First-principles data

SiGe (space group P-4m2) (+1.5% biaxial strain in the (100) plane) was studied in HSE06+BSE, where its median energy of the optical transitions equals 3.697 eV.

ordered W<sub>0.75</sub>Mo<sub>0.25</sub>O<sub>3</sub> (space group No. 107) (uniaxial strain ε = -1.2% along [100]) was studied in r²SCAN, where its median energy of the optical transitions equals 4.976 eV, its energy relative to the unstrained cell equals 3.268 meV/atom and its uniaxial stress, positive in tension equals -5.955 GPa.

Within SCAN, β-SnS (space group No. 63) is found to have a median energy of the optical transitions of 2.779 eV.

Within GGA-PBEsol, La<sub>2</sub>S<sub>2</sub>Te (space group No. 139) is found to have a median energy of the optical transitions of 3.824 eV.

8H-SiC (space group No. 186) was studied in GGA-PBEsol, where its median energy of the optical transitions equals 7.177 eV.

Within LAK, β-CuCNS (space group No. 186) is found to have a median energy of the optical transitions of 5.763 eV.

SbTeBr (space group P3m1) was studied in HSE06+BSE, where its median energy of the optical transitions equals 3.116 eV.

Within GGA-PBEsol, InGa<sub>2</sub>ScN<sub>4</sub> (space group No. 25) is found to have a median energy of the optical transitions of 5.689 eV.

CsCl-type SrTe (pressure: 1 GPa) was studied in LDA, where its median energy of the optical transitions equals 4.092 eV.

NbCuO<sub>3</sub> (space group No. 148) was studied in r²SCAN, where its median energy of the optical transitions equals 2.519 eV.

Within r²SCAN, Ga<sub>3</sub>AlAu<sub>4</sub>Zr<sub>4</sub> (space group No. 215) (ε = +3% along [001], all other strain components zero) is found to have a median energy of the optical transitions of 2.581 eV, an energy relative to the unstrained cell of 9.859 meV/atom and a uniaxial stress, positive in tension of 5.002 GPa.

Within GGA-PBEsol, pyrochlore Sn<sub>2</sub>Bi<sub>2</sub>O<sub>7</sub> (uniaxial strain ε = +1% along [110]) is found to have a median energy of the optical transitions of 5.894 eV, an energy relative to the unstrained cell of 0.706 meV/atom and a uniaxial stress, positive in tension of 1.894 GPa.